Calculated properties

GeSi₂O₆ (C2/c) was studied in r2SCAN, where its electronic permittivity by r2SCAN equals 2.41.

Within r2SCAN+rVV10, C15 YFe₂ (210) is found to have a surface energy of 1.78 J/m².

GdFe₂GeC (Cmcm) was studied in r2SCAN, where its volume equals 14.4 Å³ per atom.

cerium mononitride (CeN) (Fm3̄m) was studied in r2SCAN, where its density equals 7.81 g/cm³, its cohesive energy equals 6.08 eV/atom and its states at Fermi level equals 0.884 per eV per atom. Experiment gives it a density of 8.09 g/cm³ (cubic, theoretical density) and a cohesive energy of 293 kcal/mol, or 6.35 eV per atom (six-coordinate structure).